Calculated properties

Calculations on a neutral As vacancy (site 2 of 3) in Ga7As3Sb4 [Cm] (42-atom cell, from the pure elements) with optPBE-vdW (remark: doubtful: it includes the strain energy of another functional's geometry) yield a formation enthalpy of 1.8 eV. With N12, we obtain for monoclinic Ag<sub>2</sub>CdAu<sub>7</sub> [#12] a formation energy of -0.1 eV atom⁻¹.